Simulation summary

With r2SCAN, we obtain for CuZnHgBO4 in I-4 a theoretical density of 7.792 g/cm³, a mean NN distance of 1.725 angstrom, a unit-cell edge length a of 4.710 angstrom, a c lattice constant of 7.770 angstrom and an O-site bond distance averaged over the first neighbor shell of 1.485 angstrom.

With BKS (force field), we obtain for β-cristobalite SiO2 in I-42d (+2.4% shear strain between [110] and [001]) (remark: doubtful) a total energy per atom referenced to zero strain of 2.272 meV/atom and a shear stress of 1.759 GPa.

Calculations on PtPdNi2Si2 in P4mm (-0.8% uniaxial strain along [001]) with PBEsol yield a ρ(300 K) of 10.8 μΩ-cm.

Calculations on SnB<sub>2</sub>O<sub>3</sub>Br<sub>2</sub> in P31m with rVV10 (remark: doubtful: the gap is so narrow that the bands may be inverted) yield an average electron effective mass of 1.12 m_0.

Calculations on wurtzite gallium nitride in P6<sub>3</sub>mc with PBEsol yield a directionally averaged lattice thermal conductivity κ<sub>L</sub> at 300 K of 227.3 W/(m K), a κ<sub>ph</sub>(300 K) perpendicular to the c axis of 227.3 W/(m K) and an isotopically pure lattice thermal conductivity κ<sub>pure</sub> at 300 K, averaged over x, y and z of 308.0 W/(m K). Experimentally, it has a thermal conductivity of 2 W/(cm K) (wurtzite) and a thermal conductivity of 2 W/(cm K) (single crystal, 1e+18 carriers per cm³, in the basal plane, 298 K, n-type, laser flash).

Calculations on RaMgBiH in P3m1 with HSE06 yield a ΔE<sub>f</sub> of -0.70 eV per atom.

With r2SCAN, we obtain for Mg<sub>2</sub>HgO<sub>3</sub> in C2/c an average volume per atom of 11.2 Å3/atom.

With HSE06, we obtain for BaMg<sub>2</sub>S<sub>3</sub> in P-3m1 a computed min. direct gap of 3.069 eV.

With HSE06, we obtain for TiCoZn in Cmcm a computed E<sub>gap</sub> of 0.00 eV.

With PBEsol, we obtain for Ga<sub>2</sub>Al<sub>2</sub>AsSb<sub>3</sub> in P3m1 (+2% (11-20) biaxial strain, out-of-plane dimension fixed) a min. optical phonon freq. at Γ (imag. as negative) of 39.30 1/cm.

Calculations on SrCaYAgSe<sub>4</sub> in P2/m with rev-vdW-DF2 yield a hole effective mass m<sub>h</sub>* harmonically averaged over directions of 0.541 m_0 and a highest Γ-point phonon frequency of the simulation cell of 230.6 1/cm.

With PBEsol, we obtain for Ga<sub>3</sub>BN<sub>4</sub> in Cm a computed E<sub>gap</sub> of 2.33 eV.